| Crystal | Symmetry | System | Functional | Result |
|---|---|---|---|---|
| NiCoSi4 | R-3m | (11-20) surface, 7.6 Å film | GGA-PBE | surface formation energy 1.48 J/m^2 |
| cubic Co3Cu | Pm-3m | - | GGA-PBE | mean density of states in a window of roughly ±0.4 eV centred on E_F 1.123 states/eV per atom; electron spin polarization in an energy window around E_F -71.78 %; maximum local spin moment 1.752 μ_B; mixing energy relative to Co and Cu in the Fm-3m structure 112.9 meV/atom |